| Crystal | Space group | Case | Method | Surface energy σ [J/m^2] |
|---|---|---|---|---|
| CaBe2Ge2-type SmNi2As2 | - | (112)-oriented surface, no spin | r2SCAN | 1.01 |
| KSrCu2Te4 | I4mm | (107) surface | r2SCAN+rVV10 | 0.46 |
| nickel pyrovanadate | #14 | (10-1)-oriented surface | r2SCAN | 0.76 |
| CsPO2N2H4 | P43212 | (001) surface | r2SCAN | 0.17 |
| Co1 Si4 Tc1 | #140 | (102)-oriented surface, no spin | r2SCAN | 1.34 |
| ordered Ta0.25Nb0.75C | #65 | (010)-oriented surface | r2SCAN | 1.54 |
| Be1 Ge1 N2 | #33 | (110)-oriented surface | r2SCAN+U | 2.10 |
| Ba1 Bi1 Pt2 Sn1 | #11 | (010)-oriented surface | r2SCAN | 0.71 |